DFT results

ωB97M-V/SMD//B3LYP-D4 with no outer waters run on aqueous ligand substitution [MoO2(OH)2(H2O)] + C7H6O3 → [MoO2(C7H5O3)(OH)(H2O)] + H2O, ligand, in any protonation state: salicylate (remark: not checked against measurements, and ωB97M-V/SMD's mean absolute error on binding constants is 8.1 log units) finished: log K at 25 °C = 0.3, standard Gibbs free energy change for the reaction at 25 °C = -2.0 kJ/mol
DFT-r2SCAN run on the Σ21 (111) twist grain boundary in fluorite CoSi2 (remark: not checked against measurements) finished: grain boundary energy per unit area = 1.088 J m-2, excess volume divided by interface area, δV = -0.05 Å
HSE06 ΔSCF on r2SCAN+rVV10 geometries run on hydroxylated monoclinic HfO2 (-111) facet with 2.3 terminal OH and 2.3 μ-OH groups per nm², N atom (in C8H21HfN2O; bonded to 2 C and Hf) of the adsorbed product of the step O-Hf(NEt2)3* + H2O → O-Hf(NEt2)2(OH)* + HNEt2 (earlier: Hf(NEt2)4 binds at O-H and loses NEt2 as HNEt2), at a coverage of 0.76/nm² (remark: not checked against measurements; the product may have lower forms) finished: core-level N 1s binding-energy shift (relative to N bonded to 2 C and Hf in gaseous Hf(NEt2)4) = 0.10 eV
rev-vdW-DF2 run on bare Mo(110), band of the in-plane vibration of H bonded to three Mo (mixed with the up-and-down vibration of H bonded to three Mo; the lower in wavenumber of 2 such; one mode per cell) at the reacting site before the step Cl* + H* → HCl (earlier: HCl dissociates at a bond to H), 1.1 nm² cell (remark: such values missed their lab check in r2SCAN+rVV10) finished: harmonic vibrational frequency = 790 cm-1